{"formula": "Ir3Ag2Cu2", "sg": "I4mm, #107", "xc": "SevenNet-0 (machine-learned potential)", "formation enthalpy [eV/atom]": 0.21}
{"formula": "TaNb3Pt8", "sg": "Immm", "xc": "GGA-PBEsol", "volume [Å^3/atom]": 15.9}
{"formula": "ZnRhSi2", "sg": "P4/nmm, #129", "case": "+4.5% strain along the [010] axis, no transverse cell relaxation", "xc": "DFT-LDA", "DOS within ~0.2 eV of EF [states/eV per atom]": 0.306, "energy difference ΔE with respect to the unstrained lattice [meV/atom]": 16.58, "tension-positive uniaxial stress [GPa]": 7.920}
{"formula": "ScNi3Si2", "sg": "P6/mmm, #191", "xc": "GGA-PBEsol", "volume [Å^3/atom]": 12.8}
{"formula": "TiMn2S6", "sg": "C2/m, #12", "case": "external pressure of 4 GPa", "xc": "r²SCAN+rVV10", "magnetic moment [Bohr magnetons per atom]": 0.66}
{"formula": "ZrNi4Au4", "sg": "I4/mmm, #139", "xc": "r²SCAN", "DOS within ~0.2 eV of EF [states/eV per atom]": 0.504}
{"formula": "As3N5", "sg": "C2/c, #15", "xc": "vdW-DF2", "calculated minimum direct band gap [eV]": 0.970}
{"formula": "Nb2AlSn3", "sg": "Fdd2, #43", "xc": "HSE", "volume [Å^3/atom]": 21.7}
{"formula": "MgCdY6Sn4", "sg": "P4/mmm", "xc": "GGA-PBEsol", "DOS within ~0.4 eV of EF [states/eV per atom]": 0.801}
{"formula": "cubic antiperovskite Ca3GeO", "xc": "GGA-PBEsol", "formation enthalpy [eV/atom]": -1.62}
{"formula": "PbZn2Se2Te", "sg": "P3m1", "xc": "GGA-PBEsol", "remark": "doubtful: the gap is so narrow that the bands may be inverted", "directional harmonic mean hole mass ⟨1/mh*⟩⁻¹ [m_0]": 0.428}
{"formula": "BiAs2InSe2Te4", "sg": "Pm, #6", "xc": "r²SCAN+rVV10", "lattice constant a [Å]": 7.340, "b [Å]": 4.093, "lattice parameter c [Å]": 19.75, "density ρ [g/cm³]": 6.471, "mean NN distance [Å]": 2.779, "angle β between the conventional lattice vectors a and c [degrees]": 99.00}
{"formula": "In4AlPSb4", "sg": "Imm2, #44", "xc": "r²SCAN", "volume [Å^3/atom]": 31.8}
{"formula": "HfFe2Pd9", "sg": "P4/mmm, #123", "case": "under biaxial strain of +1% in the (110) plane", "xc": "mTASK", "magnetic moment [Bohr magnetons per atom]": 0.77}
{"formula": "D022 Pd3In", "case": "+2.4% [100]/[001] shear strain", "xc": "r²SCAN", "mean NN distance [Å]": 2.762, "d_min(Pd–first shell) [Å]": 2.761, "longest Pd–neighbour distance in the first coordination sphere [Å]": 2.920}
{"formula": "Sr3Ta2O3S4", "sg": "P6_3, #173", "case": "in the unit cell of Ba3Ta2O3S4", "xc": "r²SCAN", "calculated bandgap energy [eV]": 0.00}